Computed values

## SnPtS3Te (space group Cm), P substituting for Te (site 1 of 2), 1 in 4
HSE06+D3(BJ) results
density of states within about 0.4 eV of the Fermi level: 0.130 states/eV per atom

## NbZn2Ga (space group P4/mmm)
DFT-PBEsol results
density of states within about 0.4 eV of the Fermi level: 0.230 states/eV per atom

## Ba2PdAu3Zn4 (space group P-4m2), Ga substituting for Au (4-fold site), 1 in 12
DFT-PBEsol results
density of states within about 0.4 eV of the Fermi level: 0.475 states/eV per atom

## La2CuSi2 (space group C2/m)
r²SCAN-L results
density of states within about 0.4 eV of the Fermi level: 0.616 states/eV per atom